Computed values

[r2SCAN+rVV10] hydroxylated monoclinic ZrO2(-111) surface (4.5 bridging OH/nm²), P atom (in ClP; bonded to Cl, and to 2 O of the surface) of reacted PCl3 (split into ClP (on O) and 2 × Cl (on Zr)), surface coverage 0.75 nm⁻² (remark: other products may be lower): d(P–Cl) = 2.21 Å, shortest P(adsorbate)–O(surface) bond length = 1.63 Å, longest P–O bond length to the surface = 1.74 Å, Δz above the uppermost heavy atom of the adsorbate-free surface = 1.0 Å